| Crystal | Space group | System | Theory | Remark | Result |
|---|---|---|---|---|---|
| Sr2Pd3P3 | Immm | structure optimized with r2SCAN, axes chosen so that c > b > a | PBEsol + Boltzmann transport with a constant relaxation time | the same calculation in r2SCAN missed its lab check on Hall coefficients for a constant mean free path; a component's sign depends on the scattering that is assumed; so anisotropic that a polycrystal's value can lie far from the mean | ordinary RH at 295 K (H ∥ a, low-field limit, negative if electron-like) -1.05 ×10⁻¹⁰ m³/C; initial slope dρ_H/dB of the ordinary Hall resistivity for B ∥ b at 295 K (negative if electron-like) 4.78 ×10⁻¹⁰ m³/C; low-field ordinary Hall coefficient RH at 295 K for B ∥ c 0.509 ×10⁻¹⁰ m³/C; directionally averaged low-field Hall coefficient R0 at T = 295 K 1.41 ×10⁻¹⁰ m³/C |
| CaAu4Cd2 | I4/mmm | crystal structure from r2SCAN | HSE06 + Boltzmann transport with a constant mean free path | the same calculation in r2SCAN missed its lab check; a component's sign depends on the scattering that is assumed | ordinary RH at 295 K (H ∥ a, low-field limit, negative if electron-like) -0.339 ×10⁻¹⁰ m³/C; low-field ordinary Hall coefficient RH at 295 K for B ∥ c 0.538 ×10⁻¹⁰ m³/C; directionally averaged low-field Hall coefficient R0 at T = 295 K -0.046 ×10⁻¹⁰ m³/C |
| Y3Cu4Si4 | Immm | structure optimized with r2SCAN, axes chosen so that c > b > a | PBEsol + Boltzmann transport with a constant relaxation time | the same calculation in r2SCAN missed its lab check on Hall coefficients for a constant mean free path; so anisotropic that a polycrystal's value can lie far from the mean | ordinary RH at 295 K (H ∥ a, low-field limit, negative if electron-like) 5.88 ×10⁻¹⁰ m³/C; initial slope dρ_H/dB of the ordinary Hall resistivity for B ∥ b at 295 K (negative if electron-like) -0.496 ×10⁻¹⁰ m³/C; low-field ordinary Hall coefficient RH at 295 K for B ∥ c 9.33 ×10⁻¹⁰ m³/C; directionally averaged low-field Hall coefficient R0 at T = 295 K 4.90 ×10⁻¹⁰ m³/C |
| SrHg2 | Imma | structure optimized with r2SCAN, axes chosen so that c > b > a | r2SCAN + Boltzmann transport with a constant relaxation time | this method missed its lab check on Hall coefficients for a constant mean free path; a component's sign depends on the scattering that is assumed | ordinary RH at 295 K (H ∥ a, low-field limit, negative if electron-like) 2.83 ×10⁻¹⁰ m³/C; initial slope dρ_H/dB of the ordinary Hall resistivity for B ∥ b at 295 K (negative if electron-like) 17.6 ×10⁻¹⁰ m³/C; low-field ordinary Hall coefficient RH at 295 K for B ∥ c 1.66 ×10⁻¹⁰ m³/C; directionally averaged low-field Hall coefficient R0 at T = 295 K 7.37 ×10⁻¹⁰ m³/C |
| ScPtGe | Pnma | r2SCAN cell and atomic positions, with c > a > b | r2SCAN + spin-orbit coupling + Boltzmann transport with a constant relaxation time | the same calculation in r2SCAN missed its lab check on Hall coefficients for a constant mean free path; so anisotropic that a polycrystal's value can lie far from the mean | ordinary RH at 295 K (H ∥ a, low-field limit, negative if electron-like) 7.10 ×10⁻¹⁰ m³/C; initial slope dρ_H/dB of the ordinary Hall resistivity for B ∥ b at 295 K (negative if electron-like) 1.35 ×10⁻¹⁰ m³/C; low-field ordinary Hall coefficient RH at 295 K for B ∥ c 2.48 ×10⁻¹⁰ m³/C; directionally averaged low-field Hall coefficient R0 at T = 295 K 3.64 ×10⁻¹⁰ m³/C |
| PdSbSe | P213 | crystal structure from r2SCAN | PBEsol + Boltzmann transport with a constant relaxation time | the same calculation in r2SCAN missed its lab check on Hall coefficients for a constant mean free path; the mean Hall coefficient's sign depends on the scattering that is assumed | initial slope dρ_H/dB of the ordinary Hall resistivity at 295 K (negative if electron-like) -6.06 ×10⁻¹⁰ m³/C |
| LaGaBi2 | P6/mmm | crystal structure from r2SCAN | r2SCAN + spin-orbit coupling + Boltzmann transport with a constant relaxation time | the same calculation in r2SCAN missed its lab check on Hall coefficients for a constant mean free path; without dispersion, so weakly bound layers or chains may lie too far apart; a component's sign depends on the scattering that is assumed; so anisotropic that a polycrystal's value can lie far from the mean | ordinary RH at 295 K (H ∥ a, low-field limit, negative if electron-like) -29.4 ×10⁻¹⁰ m³/C; low-field ordinary Hall coefficient RH at 295 K for B ∥ c -5.98 ×10⁻¹⁰ m³/C; directionally averaged low-field Hall coefficient R0 at T = 295 K -21.6 ×10⁻¹⁰ m³/C |
| Zr5GaSn3 | P63/mcm | crystal structure from r2SCAN | HSE06 + Boltzmann transport with a constant mean free path | the same calculation in r2SCAN missed its lab check; the mean Hall coefficient's sign depends on the scattering that is assumed; may not be converged; so anisotropic that a polycrystal's value can lie far from the mean | ordinary RH at 295 K (H ∥ a, low-field limit, negative if electron-like) -0.851 ×10⁻¹⁰ m³/C; low-field ordinary Hall coefficient RH at 295 K for B ∥ c -4.43 ×10⁻¹⁰ m³/C; directionally averaged low-field Hall coefficient R0 at T = 295 K -2.04 ×10⁻¹⁰ m³/C |
| Mo2GaC MAX phase | P63/mmc | crystal structure from r2SCAN | PBEsol + Boltzmann transport with a constant mean free path | the same calculation in r2SCAN missed its lab check; the mean Hall coefficient's sign depends on the scattering that is assumed; so anisotropic that a polycrystal's value can lie far from the mean | ordinary RH at 295 K (H ∥ a, low-field limit, negative if electron-like) -0.711 ×10⁻¹⁰ m³/C; low-field ordinary Hall coefficient RH at 295 K for B ∥ c 0.444 ×10⁻¹⁰ m³/C; directionally averaged low-field Hall coefficient R0 at T = 295 K -0.326 ×10⁻¹⁰ m³/C |
| Ba2Mg3Si4 | C2/m | r2SCAN cell and atomic positions, with c > a > b | r2SCAN + spin-orbit coupling + Boltzmann transport with a constant mean free path | the same calculation in r2SCAN missed its lab check; a component's sign depends on the scattering that is assumed | directionally averaged low-field Hall coefficient R0 at T = 295 K 3.68 ×10⁻¹⁰ m³/C |
| Li2AgSn2 | I41/amd | crystal structure from r2SCAN | LAK + Boltzmann transport with a constant relaxation time | the same calculation in r2SCAN missed its lab check on Hall coefficients for a constant mean free path | ordinary RH at 295 K (H ∥ a, low-field limit, negative if electron-like) 4.84 ×10⁻¹⁰ m³/C; low-field ordinary Hall coefficient RH at 295 K for B ∥ c 3.27 ×10⁻¹⁰ m³/C; directionally averaged low-field Hall coefficient R0 at T = 295 K 4.32 ×10⁻¹⁰ m³/C |
| CrB-type YSi | Cmcm | r²SCAN geometry, c < a < b setting | HSE06 + Boltzmann transport with a constant relaxation time | the same calculation in r2SCAN missed its lab check on Hall coefficients for a constant mean free path; so anisotropic that a polycrystal's value can lie far from the mean | ordinary RH at 295 K (H ∥ a, low-field limit, negative if electron-like) 0.874 ×10⁻¹⁰ m³/C; initial slope dρ_H/dB of the ordinary Hall resistivity for B ∥ b at 295 K (negative if electron-like) 6.78 ×10⁻¹⁰ m³/C; low-field ordinary Hall coefficient RH at 295 K for B ∥ c 5.12 ×10⁻¹⁰ m³/C; directionally averaged low-field Hall coefficient R0 at T = 295 K 4.26 ×10⁻¹⁰ m³/C |
| Rb5Cd2Tl11 | Amm2 | after r2SCAN structural relaxation, unit cell with a < c < b | r2SCAN + Boltzmann transport with a constant mean free path | this method missed its lab check; may not be converged; so anisotropic that a polycrystal's value can lie far from the mean; numerically unsure, as it hardly conducts in one direction | ordinary RH at 295 K (H ∥ a, low-field limit, negative if electron-like) 125 ×10⁻¹⁰ m³/C; initial slope dρ_H/dB of the ordinary Hall resistivity for B ∥ b at 295 K (negative if electron-like) 59.0 ×10⁻¹⁰ m³/C; low-field ordinary Hall coefficient RH at 295 K for B ∥ c 78.5 ×10⁻¹⁰ m³/C; directionally averaged low-field Hall coefficient R0 at T = 295 K 87.6 ×10⁻¹⁰ m³/C |
| Hf3Ni2Si3 | Cmcm | r2SCAN structure, axes a < b < c | r2SCAN + spin-orbit coupling + Boltzmann transport with a constant relaxation time | the same calculation in r2SCAN missed its lab check on Hall coefficients for a constant mean free path | ordinary RH at 295 K (H ∥ a, low-field limit, negative if electron-like) -1.72 ×10⁻¹⁰ m³/C; initial slope dρ_H/dB of the ordinary Hall resistivity for B ∥ b at 295 K (negative if electron-like) 2.29 ×10⁻¹⁰ m³/C; low-field ordinary Hall coefficient RH at 295 K for B ∥ c 6.93 ×10⁻¹⁰ m³/C; directionally averaged low-field Hall coefficient R0 at T = 295 K 2.50 ×10⁻¹⁰ m³/C |
| Chevrel phase CaMo6S8 | - | crystal structure from r2SCAN | LAK + Boltzmann transport with a constant mean free path | the same calculation in r2SCAN missed its lab check | ordinary RH at 295 K (H ∥ a, low-field limit, negative if electron-like) 7.64 ×10⁻¹⁰ m³/C; low-field ordinary Hall coefficient RH at 295 K for B ∥ c 6.15 ×10⁻¹⁰ m³/C; directionally averaged low-field Hall coefficient R0 at T = 295 K 7.14 ×10⁻¹⁰ m³/C |
| Ti2Ga3 | P4/m | crystal structure from r2SCAN | PBEsol + Boltzmann transport with a constant mean free path | the same calculation in r2SCAN missed its lab check; the mean Hall coefficient's sign depends on the scattering that is assumed | ordinary RH at 295 K (H ∥ a, low-field limit, negative if electron-like) 2.34 ×10⁻¹⁰ m³/C; low-field ordinary Hall coefficient RH at 295 K for B ∥ c -1.20 ×10⁻¹⁰ m³/C; directionally averaged low-field Hall coefficient R0 at T = 295 K 1.16 ×10⁻¹⁰ m³/C |